Rh2AsSb (P21/c), (001) surface, 11.5 Å film
functional: r²SCAN
WF: 4.79 eV

Sc2ZrZn (P4/mmm), (110) surface, 6.8 Å film
functional: HISS
WF: 3.37 eV

Zn<sub>5</sub>Cu<sub>4</sub>Ag (#123), (110) slab, 8.1 Å film
functional: DFT-LDA
WF: 4.80 eV

MnSbTe (#156), isolated sheet, 1 layer
functional: HISS
remark: doubtful: this k-mesh is coarse for a metal
WF: 4.96 eV

RuB2 (Pmmn), (100) surface, 18.5 Å film
functional: HSE
WF: 5.06 eV

BiSn<sub>2</sub>Sr<sub>2</sub> (#65), (110) slab, 8.7 Å film
functional: vdW-DF
WF: 2.75 eV

Cu<sub>2</sub>AuPd<sub>2</sub> (#12), (001) slab, 4.3 Å film
functional: HSE
WF: 4.65 eV

Mo<sub>3</sub>V (#71), (010) slab, 8.7 Å film
functional: N12
WF: 4.26 eV

FeCo5Ni2 (I4/mmm), (100) surface, 6.9 Å film
functional: HSE
remark: doubtful: the cells may be in different spin or electronic states, so their differences needn't come from the stated change
WF: 4.21 eV

CoCu3Al4 (P4/mmm), (110) surface, 8.2 Å film
functional: HSE
remark: doubtful
WF: 4.62 eV

HfSTe, Hf-site Lu (12-fold site) in a sheet, 1 in 12
functional: GGA-PBEsol
remark: doubtful
WF: 5.21 eV

Zn<sub>2</sub>AuZr (#225), (110) slab, 6.7 Å film
functional: optB88-vdW
WF: 4.43 eV